crystal, space group, system, theory, remark, result
bulk InAs (F-43m) in which N substitutes for 6.25% of the As (N_N = 1.1×10²¹ cm⁻³), -, "periodic array of neutral dopants, at the undoped r2SCAN+rVV10 lattice, no spin-orbit coupling", HSE06 on r2SCAN geometries, not checked against measurements; the doped cell's gap is inverted; the doped cell is a semimetal, "dopant scattering potential for electrons (rms matrix element times cell volume, between states 1.03 Å⁻¹ apart and 1.19 eV from the band edge) 120 eV Å³"
alpha-Al2O3, R-3c, "interstitial Cu, net spin 1 μB at charge 0 and 0 μB at charge -1, in a metastable form at charge -1", DD-r2SCAN, "one charge is never the lowest (negative U); one vibration describes it poorly; such barriers missed their lab check, and real ones can be far lower", classical capture barrier from the configuration-coordinate curves (electron capture at charge 0) 0.00 eV; Marcus capture barrier (electron capture at charge 0) 0.01 eV
amorphous indium-gallium oxide (1:2 In:Ga), -, "In atom (neighbours O at 2.02, 2.07, 2.10, 2.20 and 2.30 Å; nearest metal Ga at 3.01 Å; 2.72 Å from the defect) at an O vacancy (charge +2; the missing O was bonded to 3 In and 1 Ga; nearest metals Ga at 2.3 Å, In at 2.3 Å, In at 2.4 Å, In at 2.7 Å and Ga at 2.9 Å)", r2SCAN ΔSCF, "not checked against measurements; a learned potential made the glass; without the cell's charged background, about 0.2 eV higher per unit of positive charge", core-level In 3d binding-energy shift (relative to its element's mean in the defect-free film) 0.05 eV
Sc(Me-amd)3 adsorbed on Al/Sc-terminated Al3Sc(111) precovered with 6.9 CH3 per nm², -, "2.03 nm² cell, Me-amd: N,N'-dimethylacetamidinate", rev-vdW-DF2, -, longest Sc-N bond length within the adsorbate 2.29 Å; longest C-N bond length within the adsorbate 1.45 Å; longest Sc-C bond length within the adsorbate 2.64 Å; C-C bond length within the adsorbate 1.51 Å
the aqueous cleavage of the Si-O bond of Si(CH3)(OH)2-OSiH3 (a cluster model of a low-k organosilicate) by HF, -, "1 further explicit water, etchant at 1 mol/L, associative path", DLPNO-CCSD(T)/CBS//B3LYP-D4 plus ωB97M-V/SMD solvation, this method missed its lab check, "Gibbs energy barrier at 25 °C (largest rise from the reactants or any minimum reached first) 94.9 kJ/mol; log10 of the Eyring rate per bond in s⁻¹ (25 °C, 1 mol/L of etchant) -3.8"
β-Si₃N₄(0001) with 6.0 NH₂/nm² and 6.0 NH/nm², -, "band of the skeletal bend at Si bonded to C, N and two O (mixed with the skeletal bend at C bonded to two C and Si; skeletal bend at CH bonded to two C; the 2nd highest in wavenumber of 3 such; one mode per cell) at the reacting site after the step N-H* + SiPh(OMe)3 → N-SiPh(OMe)2* + MeOH, 1.5 nm² cell", rev-vdW-DF2, "such values missed their lab check in r2SCAN+rVV10; the product may have lower forms; less sure, as it couples to atoms that were held", harmonic wavenumber 481 cm-1
"Si0.5Ge0.5(100)-(2×1), with one H on each dimer atom", -, "W atom (in F5W; bonded to 5 F, and to Si of the surface) of the adsorbed product of the step Si-H* + WF6 → Si-WF5* + HF, coverage 0.82 per nm²", r2SCAN on r2SCAN+rVV10 geometries, one random arrangement of the alloy; the product may have lower forms, Bader charge of W (ground state) 2.65 e
wurtzite AlN, "P6₃mc, No. 186", "vanadium-for-Al substitution, net spin 2 μB at charge 0 and 3 μB at charge -1", HISS + one-dimensional multiphonon theory with HSE06 coupling, "from an extrapolated curve; other routes probably dominate; such values missed their lab check badly, and real capture can be far faster", direct multiphonon capture cross-section at 300 K (electron capture at charge 0) 3.6e-19 cm²
"Y-doped antipolar Pbca HfO₂ (Y on 12.5% of cation sites, compensating vacancies on 3.12% of O sites) with the dopants filling adjacent cation planes normal to the polar-phase c axis one after another", -, "stress-free, Hf28Y4O62 cell", GGA-PBEsol, not checked against measurements; a more distorted form of the stress-free polar phase is lower, energy relative to the polar Pca21 phase -19.3 meV per formula unit
supported W_6 cluster on bare m-WO₃(001), -, lowest heaped or upright form, r2SCAN+rVV10, -, shortest W-W distance within the cluster 2.33 Å; shortest distance to a surface O atom 1.98 Å; net Bader charge on the cluster 2.79 e; net Hirshfeld spin moment on the cluster 0.9 μB; adhesion energy against the free cluster frozen in this shape (positive if bound) 12.09 eV
the aqueous reaction HF + H10F2N4Si4 (SMILES F[Si]1(F)N[SiH2]N[SiH2]N[SiH2]N1) → SiF3(NHSiH2NHSiH2NHSiH2NH2), -, "undissociated molecules at 1 mol/L in pure water, no explicit solvent", ωB97M-V/SMD//B3LYP-D4, checked against only a few measurements; the continuum hydrates HF too weakly, Gibbs energy of reaction at 25 °C -29.4 kJ/mol; electronic energy of reaction -66.0 kJ/mol
Si(110) surface with all other surface sites capped by H, -, "reaction Ge2H6(g) → GeH3* + GeH3* (dissociative adsorption) at two top atoms that face each other across a trough (bare Si and bare Si), 1.25 nm² cell", RPBE//r2SCAN+rVV10, not checked against measurements, adsorption energy before reaction (negative if bound) 0.24 eV; reaction energy (from the separated reactants to the product) -1.52 eV
alpha-quartz SiO2, P3221, "Al on Si's site next to Sn on Si's site, charge +1, spin 1, about C1 symmetry, nucleus: Si with 4 O at 1.59 to 1.68 Å, 4.39 Å from the atom with the most spin", PBEsol on HSE06 geometries, "HSE06, which gave the structure, may spread the hole too far", net spin on the atom (in its Voronoi cell) -0.008 electrons
adsorbed cyclo-C(CH₃)(SiH₃)CHCHCHCH on the Si-terminated (210) surface of HfSi (indexed with b < c < a), -, -, rev-vdW-DF2, this method missed its lab check on binding energies, harmonic free energy of adsorption at 10 Pa (200 °C) -0.58 eV; harmonic free energy of adsorption at 10 Pa (300 °C) -0.28 eV; harmonic free energy of adsorption at 10 Pa (400 °C) 0.01 eV
H₃O⁺-assisted Si–O bond cleavage by HF in the low-k organosilicate cluster model Si(CH₃)F₂-OSiH₃ in aqueous solution, -, "3 further explicit waters, etchant at 1 mol/L, its parts already together, associative path", PBE0-D3(BJ)/SMD//B3LYP-D4, this method missed its lab check, Gibbs energy of the product complex relative to the separated reactants (25 °C) 29.9 kJ/mol
(0001)-oriented hexagonal La₂O₃ with a hydroxylated surface (OH coverage: 10.0 nm⁻²), -, "band of the O-H stretch of OH bonded to three La (the higher in wavenumber of 2 such; one mode per cell) at the reacting site before the step O-H* + O-HfCl3* → (O)2HfCl2* + HCl (earlier: HfCl4 binds at O-H and loses Cl as HCl), 1.2 nm² cell", rev-vdW-DF2, one of several forms of this termination, mean length of the stretching bonds 0.972 Å
CH₂CHCH₂(a) → CH₂CHCH(a) + H(a) on the Al-terminated (101̄1) face of Ni₂Al₃, -, -, harmonic transition-state theory on rev-vdW-DF2, this method missed its lab check on barriers, "log10 of the forward rate constant in s⁻¹ (200 °C) 1.0; log10 of the forward rate constant in s⁻¹ (300 °C) 3.2; log10 of the forward rate constant in s⁻¹ (400 °C) 4.8; log10 of the backward rate constant in s⁻¹ (300 °C, per site at unit coverages) 3.4"
OSG (SiCOH) with one methyl group per three Si atoms (modeled as Si₃₀C₁₀O₅₅H₃₀), -, "reaction Si-CH3 + HBr → Si-Br + CH4 of one molecule with one Si-CH3 bond, at one 1.83 Å bond picked as typical, with the attacked Si bonded to 3 O and 1 C, and the leaving C to 3 H and 1 Si at angles of 110°, 111° and 111° to the bond", transition-state theory on r2SCAN+rVV10, not checked against measurements; the glass is a bond-switching model; no tunnelling or back reaction, "log10 of the prefactor in s⁻¹ (including the zero-point term, 25 °C) 12.7; log10 of the rate constant in s⁻¹ (once the molecule is beside the bond, 400 °C) -1.5; log10 of the rate per bond in s⁻¹ (in equilibrium with the gas at 1 bar, 400 °C) -8.2; log10 of the prefactor in s⁻¹ (including the zero-point term, 400 °C) 12.7; log10 of the rate constant in s⁻¹ (once the molecule is beside the bond, 900 °C) 4.5; log10 of the rate per bond in s⁻¹ (in equilibrium with the gas at 1 bar, 900 °C) -2.3"
abstraction ReCl₅(g) + SiCl₃(g) → ReCl₄(g) + SiCl₄(g), -, -, collision theory for hard spheres 5 Å across, "not checked against measurements; no saddle was found, and the real rate may be far lower; one step's saddle wasn't found in DFT", "log10 of an upper bound on the rate constant in cm³ molecule⁻¹ s⁻¹ (100 °C, high-pressure limit) -9.7; log10 of an upper bound on the rate constant in cm³ molecule⁻¹ s⁻¹ (200 °C, high-pressure limit) -9.6; log10 of an upper bound on the rate constant in cm³ molecule⁻¹ s⁻¹ (300 °C, high-pressure limit) -9.6; log10 of an upper bound on the rate constant in cm³ molecule⁻¹ s⁻¹ (400 °C, high-pressure limit) -9.5"
layered hexagonal (held flat) GaN with In on 16.7% of the cation sites, -, "clamped to the wurtzite phase's (0001) plane at +1% biaxial strain, one quasi-random Ga40In8N48 cell", GGA-PBEsol, not checked against measurements, lattice constant a 3.273 Å; lattice constant c 5.083 Å
amorphous In-Ga-Zn oxide (In:Ga:Zn = 3:1:1), -, "O atom (bonded to 4 In; 2.98 Å from the defect) at interstitial H (charge -1; as a hydroxyl; nearest metals Zn at 2.5 Å, In at 2.6 Å, In at 2.6 Å, Ga at 2.6 Å and In at 2.9 Å)", r²SCAN, "such values missed their lab check; a learned potential made the glass; metals trap two of the electrons, and in HSE06 such forms are almost never as stable as charge +1; includes a lasting rearrangement of the glass", quadrupole coupling C_Q of ¹⁷O 2.00 MHz; field-gradient asymmetry η 0.26
"SiOCN (amorphous, 11 at% H, model formula Si₄₀O₄₀N₁₈C₁₀H₁₄)", -, "reaction Si-O + HBr → Si-Br + H-O of one molecule with one Si-O bond, at one 1.67 Å bond picked for a low product, with the attacked Si bonded to 3 O and 1 C, and the leaving O to 2 Si at an angle of 153° to the bond, in the product", r2SCAN+rVV10, the glass is a bond-switching model, distance from the attacked Si to the leaving O 3.22 Å; distance from the attacked Si to the molecule's Br 2.27 Å; distance from the molecule's Br to the transferred H 2.35 Å; distance from the leaving O to the transferred H 0.97 Å
SiFN(CH₃)₂* → SiN(CH₃)₂* + F* on Co/Si-terminated CoSi₂(110), -, -, RPBE//rev-vdW-DF2, not checked against measurements; the surface itself rearranges, reaction energy (each species adsorbed separately) -0.62 eV
Al₂O₃-covered Si(001), -, "Si atom (bonded to 1 F at 1.60 Å, 1 O at 1.65 Å and 2 Si at 2.31 to 2.33 Å; bonded to the added F; 0.8 Å into the Si from the interface) at a Si dangling bond (backed by two Si and one O) with added F (charge 0; 0.2 Å into the Si from the interface) in a stack", HSE, one small model of the interface, intrinsic-atomic-orbital (IAO) charge of Si (ground state) 1.11 e
Pd2Si, P-62m, "Cr on Pd's site, the lowest of the inequivalent sites, rich limits set by the pure elements or spontaneous vacancies, ignoring other compounds", RPBE on r2SCAN geometries, not checked against measurements, "solution energy (Pd-rich, Cr from bulk Cr) 1.10 eV; solution energy (Si-rich, Cr from bulk Cr) 0.11 eV"
reaction of water with Ge(OH)F₂-OSiH₃ (SiGe oxide cluster model) that breaks the Ge–O bond in aqueous solution, -, "3 further explicit waters, in pure water, associative path", r2SCAN-D4/SMD//B3LYP-D4, this method missed its lab check, "Gibbs energy of the reactant complex relative to the separated reactants (25 °C) 10.6 kJ/mol; Gibbs energy of the first intermediate relative to the separated reactants (adduct, 25 °C) -19.7 kJ/mol; Gibbs energy of the second transition state relative to the separated reactants (Ge-O forms, 25 °C) -2.4 kJ/mol; Gibbs energy of the second intermediate relative to the separated reactants (adduct, 25 °C) -16.8 kJ/mol; Gibbs energy of the third intermediate relative to the separated reactants (adduct, 25 °C) -2.9 kJ/mol; Gibbs energy of the fourth intermediate relative to the separated reactants (adduct, 25 °C) 0.2 kJ/mol"
"aminated monoclinic HfO2(001), with 3.8 bridging NH2 and 3.8 bridging OH per nm²", -, "surface O atom (bonded to 2 Hf; accepting an H bond from N; 0.9 Å below the adsorbate-free surface's top heavy atom) beside reacted Hf(NMe2)4 (turned into C8H25HfN4 (with H from the slab, on N and O)), coverage 0.95 per nm²", r2SCAN on r2SCAN+rVV10 geometries, "the surface is metastable, as it has a lower form; other products may be lower", "Bader charge of O (ground state) -1.29 e; Bader charge of O (with the core hole, counting its charge) -0.78 e"
rhodium interstitial in amorphous Ta₂O₅, -, "charge +1, Fermi level at mid-gap, mean over cells' lowest sites", HSE06 on r2SCAN geometries, not checked against measurements; a learned potential made the glass, solution energy (against a free Rh atom) -3.49 eV
cubic Sc2O3, Ia-3, interstitial Pt, r2SCAN with HSE06 band edges, "a lower state may be missing; spin-orbit coupling matters here, and is left out; less sure for a partly filled d or f shell; the host's gap may be too narrow", transition level above valence band (+2/0) 2.56 eV; transition level below conduction band (+2/0) 3.14 eV
"acac loss from adsorbed Ru(acac)2(CO)₂, giving Ru(acac)(CO)₂* and acac*, over Ru(101̄5) at a precoverage of 5.9 O atoms per nm²", -, "1.69 nm² cell, acac: acetylacetonate", r2SCAN+rVV10//rev-vdW-DF2, "the same calculation in rev-vdW-DF2 missed its lab check on clean surfaces' barriers; the layer rearranges into a higher form than its reference, and a lower one may exist; the search may have missed a lower arrangement of the layer; DFT didn't follow the whole path", activation barrier from the adsorbed reactant 1.37 eV; energy of the transition state relative to the gas-phase reactant -1.23 eV
clean C54-TiSi₂(001) slab, -, "surface Ti atom (bonded to 8 Si, and to O and C of the adsorbate; level with the adsorbate-free surface's top heavy atom) beside intact adsorbed Mo(CO)6, coverage 0.64 per nm²", PBEsol ΔSCF on r2SCAN+rVV10 geometries, "its lab check passed, but had no case like this; the thin slab distorts; the surface is metastable, as it has a lower form; its calibration, in a metal, may not carry over; at best metastable, as a reacted form is lower", "core-level Ti 2p3/2 binding energy (from the Fermi level, calibrated to one measured line) 453.88 eV"
interfacial O vacancy in the GeO₂/Ge(001) model 2, -, "1.5 Å into the Ge from interface 1, total charge 0, reaction: Ge-Ge + H2O → Ge-OH + H-Ge", HISS, one path at one site in one model; the products have a lower arrangement; not checked against measurements, reverse barrier 0.82 eV; reaction energy (final less initial state) 1.48 eV